Computed values

Formula & Symmetry & System & Theory & Remark & Result & experiment \\
\hline
BaHg2Se7Si2 & Pc & neutral interstitial Ba, cell size N_atoms = 24 & HSE06@PBE & - & calculated max. energy gap near E_F 1.498 eV; calculated gap between the highest occupied and lowest unoccupied levels 1.498 eV & - \\
MoSSe3Ta & P3m1 & As incorporated on the S sublattice, substitution level 1/4 & rev-vdW-DF2 & - & D(E) averaged from about 0.4 eV below to about 0.4 eV above E_F 0.467 states/eV per atom & - \\
ordered Ge0.75Si0.25 & P-4m2 & - & DFT (LDA) & - & calculated E_g 0.39 eV & - \\
2H-WTe2 & P63/mmc & sheet, 2 layers & GLLB-SC & - & calculated E_g 1.43 eV & WTe2 (1T'): band gap = 0.06 eV (monolayer, film, epitaxial, approximate, spin-orbit gap, STS and ARPES) \\
C2TiV & P4/mmm & Mn incorporated on the Ti sublattice, substitution level 1/8 & DFT-PBEsol & - & D(E) averaged from about 0.4 eV below to about 0.4 eV above E_F 0.427 states/eV per atom; spin polarization ratio near the Fermi energy -0.70 %; total spin magnetic moment of the cell 1.882 μ_B; largest local spin magnetic moment μ_spin 1.657 μ_B & - \\
SnO2 & P3221 & - & HSE06@PBE & - & calculated E_g 3.42 eV & SnO2 (rutile, P42/mnm): band gap = 3.7 eV \\
(001)-oriented alpha-cristobalite O2Si surface & - & t_film = 8.9 Å & DFT-PBE & - & calculated E_g 3.65 eV & bulk O2Si (amorphous, fused silica): band gap = 9.0 eV (298 K) \\
rock-salt CHf & - & - & DFT-PBEsol & - & D(E) averaged from about 0.4 eV below to about 0.4 eV above E_F 0.149 states/eV per atom & - \\
(10-10)-oriented ordered Sn0.5Ge0.5 surface & P-3m1 & hydrogen-terminated film, 11.1 Å thick & DFT-PBE & doubtful & D(E) averaged from about 0.2 eV below to about 0.2 eV above E_F 0.049 states/eV per atom & - \\
(11-20)-oriented BGaP2 surface & P3m1 & t_film = 3.5 Å & hybrid DFT (HSE06) & - & calculated E_g 1.99 eV & - \\
Al11La3 & C2/m & Sn incorporated on the Al sublattice (12-fold site), substitution level 1/22 & DFT (r2SCAN) & - & substitution energy E_sub 0.14 eV & - \\
(11-20)-oriented ordered Mg0.5Zn0.5O surface & R3m & t_film = 9.7 Å & PBE0@PBE & - & ionization potential (IP) 7.42 eV & - \\